r²SCAN+rVV10 predicts that I4̄2d AgGaS₂(103) on an I4̄2d AgGaSe₂(103) substrate has a work of separation of 1.33 J/m², a shortest distance across of 2.29 Å and an interface dipole of -0.369 eV.